DFT results

K5CaGeO4(PO4) [P21] was studied in HSE06, where its calculated bandgap equals 5.02 eV.

Within r2SCAN+rVV10, CaBi2 [I41/amd] is found to have a ΔH_f of -0.63 eV per atom.

Sr₃Lu₄O₉ [#155] was studied in r2SCAN0, of the electrons alone, at long wavelengths, where its birefringence equals 0.029 and its refraction index equals 1.839.

Within r2SCAN, the (101) face of marcasite-type OsTe₂ is found to have an ionization energy of 4.77 eV.

Within HSE06, Pb₆UO₁₂ [#146] is found to have a calculated bandgap of 1.80 eV.

As₂Se₂O₇ [#44] was studied in HSE06+D3, where its net magnetic moment μ equals 0.00 μB/atom.

PbSnO₃ [#186] was studied in r2SCAN, where its net magnetic moment μ equals 0.00 μB/atom.

Within r2SCAN, Cu₆AlSi [#25] is found to have a ΔH_f of -0.08 eV per atom.

ScPt₂Zn [#139] (spin-orbit: if heavy) was studied in the Boltzmann equation for a metal (on r2SCAN's electron-phonon coupling, with PBEsol's spin-orbit correction), where its phonon contribution to the electrical resistivity at 300 K equals 8.89 uOhm cm, its minimum over directions of the phonon-limited resistivity ρ at 300 K (r2SCAN, with SOC correction if any) equals 4.06 uOhm cm, its ratio of worst-direction to best-direction resistivity in r2SCAN, after any SOC correction equals 5.41, its conduction-electron mean free path at 300 K calculated with r2SCAN plus any correction for spin-orbit interaction equals 15.5 nm, its electron Drude lifetime τ_D at T = 300 K from r2SCAN, with spin–orbit correction if any equals 19.7 fs and its r2SCAN square-wire resistivity ρ (w = 8 nm, T = 300 K, any SOC correction included) equals 8.5 uOhm cm.

Be2MnTe3 [Imm2] (temperature: 300) was studied in r2SCAN+rVV10 (remark: without scattering by spins), where its highest principal lattice thermal conductivity (LTC) at 300 K from an r2SCAN phonon BTE calculation equals 17.80 W/m-K, its κ_L (avg., isotopically pure, 300 K, r2SCAN-BTE) equals 16.59 W/m-K, its r2SCAN phonon thermal conductivity in the a direction at 300 K from Boltzmann transport theory equals 13.50 W/m-K, its r2SCAN lattice thermal conductivity κ_L in the b direction at 300 K from the phonon Boltzmann equation equals 17.80 W/m-K and its phonon thermal conductivity along the c axis at 300 K from r2SCAN Boltzmann transport calculations equals 15.05 W/m-K.

Within r2SCAN, Na₂Au₂Zn [#139] is found to have a middle principal plasma frequency normalised by the highest of 0.52, a flat-surface absorptance averaged over the solar spectrum of 27 %, a light transmittance τ_v of a layer of thickness 10 nm under daylight illumination of 87 %, a plasmonic quality factor −ε_1/ε_2 at 633 nm of 10.42, a spectral reflectance at 633 nm of 77 % and a reflectance difference between polarizations at 633 nm of 30 points.

LiNbO3-type ZnTiO3 [R3c] was studied in HSE06, where its calculated smallest direct band-gap energy E_g,dir equals 4.70 eV and its density equals 5.23 g/cm^3. In the lab, ZnTiO3 (R-3) shows a band gap of 3.1 eV and a density of 5.16 g/cm³.